the reaction Ru(EtCp)(dmpd)* + H* → Ru(EtCp)* + Hdmpd* on Ru(0001), Hdmpd: 2,4-dimethyl-1,3-pentadiene, dmpd: 2,4-dimethylpentadienyl by RPBE//rev-vdW-DF2 (remark: this method puts whole depositions too far uphill; an adsorbed state has a lower form, perhaps behind a barrier) -> reaction energy with each species adsorbed separately -1.68 eV